First-principles data

Si(111), with one H on each top Si atom, then modified (H replaced by Br: 5.2 per nm²), recoil ejection of Br from the surface, kick along the outward normal to the Br atom, which has 1 Br-Si bond to the surface and is outermost, 1.15 nm² cell at 0 K, one trajectory after a recoil of 4.904 eV by r2SCAN molecular dynamics => height of the Br atom above its initial position at 16.19 fs 0.54 Å, height of the Br atom above its initial position at 33.79 fs 1.04 Å, height of the Br atom above its initial position at 53.59 fs 1.51 Å, height of the Br atom above its initial position at 82.19 fs 2.03 Å, height of the Br atom above its initial position at 115.19 fs 2.51 Å